First-principles data

Mn$_2$GaGe in I4mm
functional: PET-OMat-S (machine-learned potential)
lowest Γ-point phonon frequency excluding acoustic modes (imaginary reported as negative): 95.29 cm^-1